DFT results

Q: What does rVV10 give for PF3 (phosphorus(III) fluoride) [Ama2, orthorhombic]?
A: The lowest optical phonon at the zone centre (negative if imaginary) is 42.85 cm⁻¹.

Q: What does r2SCAN give for Sc4HfZrCo6 [I4/mmm, tetragonal]?
A: The density is 7.054 g/cm³, the mean distance to the nearest neighbour is 2.712 Å, the lattice constant a is 4.465 Å, the lattice constant c is 18.97 Å, the mean distance from Zr to its 8 nearest neighbours is 2.705 Å and the mean distance from Hf to its 8 nearest neighbours is 2.705 Å.

Q: What does rVV10 give for GaCl2I [C2/m, monoclinic] (at 1.5 GPa) (remark: without LO-TO splitting)?
A: The highest zone-center phonon frequency is 388 cm-1.

Q: What does PBEsol give for LiLaAg2P2 [P-3m1, trigonal]?
A: The shear modulus (Hill average) is 37.42 GPa, the Young's modulus (Hill average) is 98.35 GPa, the elastic constant C11 is 185.1 GPa, the elastic constant C12 is 59.26 GPa, the elastic constant C13 is 43.69 GPa and the elastic constant C33 is 140.1 GPa.

Task: estimate the optPBE-vdW result for Sc4Ag4AlGa3 [Imm2, orthorhombic].
Answer: volume 18.9 Å³/atom

Q: What does PET-OMat-S+D3(BJ) (machine-learned potential) give for Cd3ZnSe4 [R3m]?
A: The volume is 27.1 Å³/atom.

Q: What does PBEsol+DMFT give for Hf2VPd2 [I4/mmm, tetragonal]?
A: The largest lasting moment of a d shell in the paramagnet is 2.584 μB and the largest instantaneous moment of a d shell is 2.925 μB.

Task: estimate the HSE03 result for γ-molybdenum monocarbide [P-6m2, hexagonal].
Answer: volume 10.1 Å³/atom

Task: estimate the BEEF-vdW result for MoNi2Ga [P4/mmm, tetragonal] (on the lattice of MoNi2Al).
Answer: density of states within about 0.2 eV of the Fermi level 0.890 states/eV per atom

Q: What does r2SCAN give for Cs2Pd2PtSe4 [Fmmm]?
A: The mean distance from Pd to its 4 nearest neighbours is 2.480 Å.

Q: What does PBEsol+SOC give for Li5Ag3 [Cmmm]?
A: The density of states within about 0.2 eV of the Fermi level is 0.350 states/eV per atom.

Q: What does PET-OMat-S (machine-learned potential) give for HfTaInAl [P4mm, tetragonal]?
A: The volume is 19.2 Å³/atom.

Task: estimate the TM result for ZnSc2SnN4 [I-4, tetragonal].
Answer: mean electron effective mass 0.47 m_e

Task: estimate the PBEsol result for VPdGa2 [P4/mmm, tetragonal].
Answer: elastic Debye temperature 346.3 K

Q: What does MACE-MPA-0 (machine-learned potential) give for Mg2ScNi3 [P4/mmm]?
A: The elastic constant C44 is 52.27 GPa, the Poisson's ratio (Hill average) is 0.300, the longitudinal speed of sound in a polycrystal is 5.329 km/s, the transverse speed of sound in a polycrystal is 2.850 km/s and the elastic Debye temperature is 386.5 K.

Task: estimate the r2SCAN result for Zn3PCl2I [Pm, monoclinic].
Answer: lattice constant a 6.718 Å, lattice constant b 4.031 Å, lattice constant c 6.751 Å, density 3.871 g/cm³, mean distance to the nearest neighbour 2.371 Å and β of the conventional cell 94.53 °

Q: What does r2SCAN+SOC give for ScPt5Si [P4/mmm, tetragonal]?
A: The theoretical band gap is 0.00 eV.

Q: What does PBEsol give for gittinsite (CaZrSi2O7)?
A: The static dielectric constant is 11.7.

Q: What does HSE06 give for Hf3Zn2In [P4/mmm, tetragonal] (+0.5% uniaxial strain along [001]) (remark: without LO-TO splitting)?
A: The highest zone-center phonon frequency is 181 cm-1.

Q: What does PBEsol give for Ir3NiSi2 [P-4m2, tetragonal]?
A: The density of states within about 0.4 eV of the Fermi level is 0.617 states/eV per atom.

Task: estimate the r2SCAN result for Pt2PdSi [Fmmm] (on the lattice of Pt2PdAl).
Answer: mean distance to the nearest neighbour 2.498 Å and mean distance from the Si site to its 12 nearest neighbours 2.765 Å

Q: What does PBEsol give for AuAlS2 [P42/m, tetragonal]?
A: The elastic constant C13 is 8.46 GPa, the elastic constant C33 is 72.75 GPa, the elastic constant C44 is 6.30 GPa, the Poisson's ratio (Hill average) is 0.241, the longitudinal speed of sound in a polycrystal is 2.216 km/s and the transverse speed of sound in a polycrystal is 1.295 km/s.

Task: estimate the SevenNet-l3i5 (machine-learned potential) result for LuBiO4 [C2/c].
Answer: volume 13.0 Å³/atom

Task: estimate the r2SCAN+rVV10 result for YRe2Ga2C [P4/mmm, tetragonal].
Answer: density of states within about 0.2 eV of the Fermi level 0.418 states/eV per atom